[r2SCAN meta-GGA] α-Zr, -3% isotropic strain within the (10-10) plane: calculated band gap = 0.00 eV; vs expt.: unstrained Zr (hexagonal, P63/mmc): band gap 0 eV (a metal, no gap)
[DFT (PBEsol)] BiScO3 (#221), lattice parameters set to BiRuO3 values: calculated band gap = 0.98 eV